{"formula": "film of monoclinic Ta₂Te₃ (20-1) on cubic NaBr (110)", "xc": "r²SCAN+rVV10 with HSE06 band edges", "remark": "this method failed a lab check: a barrier's change between two metals on one substrate", "electron barrier height [eV]": 3.22, "hole barrier height [eV]": 2.12}
{"formula": "IrGe on InP(110)", "xc": "r²SCAN with HSE06 band edges", "remark": "this method failed a lab check: a barrier's change between two contacts on one III–V crystal; this method failed a lab check: a barrier's change between two nitrides or other such compounds on Si or Ge", "electron barrier height [eV]": 0.360, "hole barrier height [eV]": 0.976}
{"formula": "beryllium gallium tin phosphide BeGa₂SnP₄", "sg": "P-42m", "xc": "DFT (r2SCAN)", "formation energy from the elements [eV per atom]": -0.40}
{"formula": "lithium strontium hafnium oxide Li₂SrHfO₄", "sg": "I-42m", "xc": "DFT (r2SCAN)", "strain ε of the best symmetry-retaining coincidence lattice with Si(001) [%]": 0.4, "minimum coincidence cell area A_min on Si(001) (misfit ≤ 2%) [Å²]": 30, "lattice mismatch strain with Si(001) for the best simple match that retains symmetry [%]": 0.4, "strain ε at the optimal simple lattice match with Si(001) [%]": 0.4}